Calculated properties

Crystal, Space group, Case, Functional, Remark, Result
Mn2HfWO8(010) surface, "Cmmm, #65", thickness t = 10.5 Å, DFT-HSE06, not the ground state, specific surface energy 0.2 J/m²
TiRh2Au6, Immm, -, DFT-PBEsol, -, cell volume per atom 16 A^3/atom
NaCdAs(001) surface, "Pnma, #62", thickness t = 4.0 Å, SG4, -, ionisation energy 3.1 eV
Li3CuCl4, R3m, "(11-20) surface, 9.5 Å film", HLE16, -, EA 2.5 eV
Zr3Ti3Ge2Si, "P-62m, #189", -, PET-OMat-S (machine-learned potential), -, E_f -0.8 eV atom⁻¹
Bi12O6GeS11, "Cmm2, #35", -, rVV10, -, largest atomic spin magnetic moment 0.616 Bohr magnetons
δ-Pd2Al3, P-3m1, "Nb substituting for Pd, 1 in 18", BLYP, -, mean density of states in a window of roughly ±0.4 eV centred on E_F 0.325 states/eV per atom
Lu2S3O, "Cm, #8", -, DFT-PBEsol, -, electron band mass 0.64 mₑ